Simulation summary

r2SCAN meta-GGA predicts that the (3 1 -1) facet of monoclinic N3Sc2Zr2 (#12) has a work function of 2.90 eV. r2SCAN meta-GGA gives the (1 0 -2) facet of monoclinic AlCoNi2Si5 (#15) (spin polarization neglected) a work function of 4.88 eV. r2SCAN meta-GGA predicts that the (2 1 1) facet of cubic CrSiV6 (#200) has a work function of 4.09 eV. r2SCAN meta-GGA gives the (1 0 1) facet of tetragonal Co5Ga2Mn (#139) a work function of 4.31 eV. r2SCAN+rVV10 gives the (0 0 1) facet of tetragonal AgZr2 (#139) a work function of 4.16 eV. r2SCAN meta-GGA gives the (101) surface of TiNiGe (Pnma) (no spin) a work function of 4.14 eV. r2SCAN meta-GGA gives the (101) surface of ZrGa (Cmcm) a work function of 4.44 eV. r2SCAN meta-GGA predicts that the (0001) facet of rhombohedral CoFe2Lu (#166) has a work function of 3.03 eV.